Calculated properties

compound  symmetry  method  states at the Fermi level per eV per atom of its element (Y 4d)  states at the Fermi level per eV per atom of its element (Mn 3d)  states at the Fermi level per eV per atom of its element (Si 3p)
Mn₆YSi₆  P6/mmm  DFT-r2SCAN  0.18  0.32  0.073